Compound; Symmetry; Case; Theory; net magnetization [μB per atom]
CaCoS2O8; C2/m; +0.5% uniaxial strain along [100]; GGA-PBEsol; 0.2